First-principles data

Calculations on substitutional rhodium (Rh_Ge) in diamond-cubic Ge (Fd-3m) (in the q = -1 charge state) with HSE06 (remark: rough, as its electronic state depends on the k-points) yield a Rh–Ge interatomic distance (4 closest Ge neighbours) of 2.35 angstrom.